Simulation summary

Cs2 Mg3 Te4 (space group #72) by r2SCAN+rVV10 => density ρ 4.19 g/cc, energy above the lowest-energy combination of other phases -55 meV per atom, crystal binding energy relative to isolated atoms 3.12 eV atom⁻¹
Ge1 Mo1 Zr1 (space group #62) by DFT-r2SCAN => density ρ 8.23 g/cc, energy above the lowest-energy combination of other phases -32 meV per atom, crystal binding energy relative to isolated atoms 5.71 eV atom⁻¹, density of states at the Fermi level 0.40 per eV per atom
Ca1 Ga2 Li3 (space group #63) by DFT-PBEsol => density ρ 2.90 g/cc, energy above the lowest-energy combination of other phases 20 meV per atom, density of states at the Fermi level 0.45 per eV per atom
Bi1 Ga1 O6 Te1 (space group #163) by DFT-r2SCAN => density ρ 7.21 g/cc, energy above the lowest-energy combination of other phases -19 meV per atom, crystal binding energy relative to isolated atoms 4.20 eV atom⁻¹
Al4V2O9 (space group P-3c1) by r2SCAN+rVV10 => density ρ 4.35 g/cc, energy above the lowest-energy combination of other phases 52 meV per atom, crystal binding energy relative to isolated atoms 6.46 eV atom⁻¹
ZrRhCu (space group Pnma) by DFT-r2SCAN => density ρ 8.87 g/cc, energy above the lowest-energy combination of other phases 58 meV per atom, crystal binding energy relative to isolated atoms 5.54 eV atom⁻¹, density of states at the Fermi level 0.50 per eV per atom
Ca3 In4 La1 (space group #166) by DFT-r2SCAN => density ρ 5.13 g/cc, energy above the lowest-energy combination of other phases 5 meV per atom, crystal binding energy relative to isolated atoms 3.07 eV atom⁻¹, density of states at the Fermi level 0.54 per eV per atom
Ca1 Cu3 Ge2 (space group #12) by DFT-r2SCAN => density ρ 6.28 g/cc, crystal binding energy relative to isolated atoms 3.87 eV atom⁻¹, density of states at the Fermi level 0.427 per eV per atom
P2 S6 Sr2 (space group #14) by DFT-r2SCAN => density ρ 2.94 g/cc, energy above the lowest-energy combination of other phases -63 meV per atom, crystal binding energy relative to isolated atoms 4.13 eV atom⁻¹
C3 N6 Tb2 (space group #12) by rev-vdW-DF2 => density ρ 5.16 g/cc, energy above the lowest-energy combination of other phases -187 meV per atom
Hg1 Na2 O4 Si1 (space group #121) by DFT-r2SCAN => density ρ 5.09 g/cc, energy above the lowest-energy combination of other phases 61 meV per atom, crystal binding energy relative to isolated atoms 4.29 eV atom⁻¹
I1 In1 O6 Sr1 (space group #163) by DFT-r2SCAN => density ρ 5.33 g/cc, energy above the lowest-energy combination of other phases -49 meV per atom, crystal binding energy relative to isolated atoms 4.04 eV atom⁻¹
1T-NbSe2 by r2SCAN+rVV10 => density ρ 6.30 g/cc, energy above the lowest-energy combination of other phases 47 meV per atom, crystal binding energy relative to isolated atoms 5.02 eV atom⁻¹, density of states at the Fermi level 0.60 per eV per atom; vs lab value: NbSe2 (2H, P63/mmc): density 6.3 g/cm³
In1 Mg1 Sc1 (space group #194) by r2SCAN+rVV10 => density ρ 4.67 g/cc, energy above the lowest-energy combination of other phases 0 meV per atom, crystal binding energy relative to isolated atoms 3.28 eV atom⁻¹, density of states at the Fermi level 0.19 per eV per atom
Al2 Ca2 O9 Sn2 (space group #60) by DFT-r2SCAN => density ρ 4.64 g/cc, energy above the lowest-energy combination of other phases -18 meV per atom, crystal binding energy relative to isolated atoms 5.68 eV atom⁻¹
Te2 Zn1 Zr6 (space group #189) by DFT-r2SCAN => density ρ 7.34 g/cc, energy above the lowest-energy combination of other phases -40 meV per atom, crystal binding energy relative to isolated atoms 5.08 eV atom⁻¹, density of states at the Fermi level 0.41 per eV per atom
Li2 Se3 Sn1 (space group #9) by DFT-r2SCAN => density ρ 3.97 g/cc, energy above the lowest-energy combination of other phases -17 meV per atom, crystal binding energy relative to isolated atoms 3.29 eV atom⁻¹; vs lab value: Li2 Se3 Sn1 (monoclinic): density 4.078 g/cm³ (single crystal, calculated from X-ray cell)
Y5Co2Au (space group I4/mcm) by DFT-r2SCAN => density ρ 6.60 g/cc, energy above the lowest-energy combination of other phases 36 meV per atom, crystal binding energy relative to isolated atoms 4.47 eV atom⁻¹, density of states at the Fermi level 0.83 per eV per atom
Bi5 Hg1 Na6 (space group #65) by DFT-r2SCAN => density ρ 6.89 g/cc, energy above the lowest-energy combination of other phases 18 meV per atom, crystal binding energy relative to isolated atoms 1.89 eV atom⁻¹, density of states at the Fermi level 0.36 per eV per atom
Er1 Pt6 U1 (space group #123) by r2SCAN+rVV10 => density ρ 19.14 g/cc, energy above the lowest-energy combination of other phases -7 meV per atom, density of states at the Fermi level 0.54 per eV per atom
Mg2 Pb1 (space group #189) by DFT-r2SCAN => density ρ 5.77 g/cc, energy above the lowest-energy combination of other phases 71 meV per atom, crystal binding energy relative to isolated atoms 2.18 eV atom⁻¹, density of states at the Fermi level 0.27 per eV per atom; vs lab value: Mg2 Pb1 (antifluorite, Fm-3m): density 5.1 g/cm³
Al1 Sr2 Zn2 (space group #71) by DFT-r2SCAN => density ρ 4.20 g/cc, energy above the lowest-energy combination of other phases -5 meV per atom, crystal binding energy relative to isolated atoms 2.28 eV atom⁻¹, density of states at the Fermi level 0.59 per eV per atom
Cu3 La1 O12 Ru4 (space group #204) by DFT-r2SCAN => density ρ 7.37 g/cc, energy above the lowest-energy combination of other phases 9 meV per atom, crystal binding energy relative to isolated atoms 5.12 eV atom⁻¹, density of states at the Fermi level 0.36 per eV per atom
Y5ZrN6 (space group C2/m) by DFT-r2SCAN => density ρ 6.08 g/cc, energy above the lowest-energy combination of other phases -11 meV per atom, crystal binding energy relative to isolated atoms 6.56 eV atom⁻¹, density of states at the Fermi level 0.13 per eV per atom
Al4 Fe3 Mn1 (space group #139) by DFT-r2SCAN => density ρ 5.35 g/cc, energy above the lowest-energy combination of other phases 61 meV per atom, crystal binding energy relative to isolated atoms 4.15 eV atom⁻¹, density of states at the Fermi level 0.45 per eV per atom
Ce1 O8 Th3 (space group #166) by r2SCAN+rVV10 => density ρ 9.37 g/cc, energy above the lowest-energy combination of other phases 6 meV per atom, crystal binding energy relative to isolated atoms 7.97 eV atom⁻¹
In2 Pd2 Sc1 (space group #164) by DFT-r2SCAN => density ρ 8.13 g/cc, crystal binding energy relative to isolated atoms 4.15 eV atom⁻¹, density of states at the Fermi level 0.321 per eV per atom
Eu1 Gd2 S4 (space group #122) by DFT-r2SCAN => density ρ 6.43 g/cc, energy above the lowest-energy combination of other phases 23 meV per atom, crystal binding energy relative to isolated atoms 5.53 eV atom⁻¹
epsilon-Ti2N (space group P42/mnm) by DFT-r2SCAN => density ρ 4.95 g/cc, energy above the lowest-energy combination of other phases -52 meV per atom, crystal binding energy relative to isolated atoms 6.18 eV atom⁻¹, density of states at the Fermi level 0.45 per eV per atom; vs lab value: density 4.91 g/cm³ (X-ray density)
B1 Cu2 In1 Se4 (space group #82) by DFT-r2SCAN => density ρ 5.73 g/cc, energy above the lowest-energy combination of other phases 51 meV per atom, crystal binding energy relative to isolated atoms 3.66 eV atom⁻¹
Ba2 Ge5 O18 Si3 (space group #174) by DFT-r2SCAN => density ρ 4.43 g/cc, energy above the lowest-energy combination of other phases 12 meV per atom, crystal binding energy relative to isolated atoms 5.64 eV atom⁻¹
Bi2 Mo1 O6 (space group #64) by DFT-r2SCAN => density ρ 8.41 g/cc, energy above the lowest-energy combination of other phases 59 meV per atom, crystal binding energy relative to isolated atoms 4.71 eV atom⁻¹; vs lab value: Bi2 Mo1 O6 (koechlinite, Pca21): density 8.281 g/cm³ (X-ray density)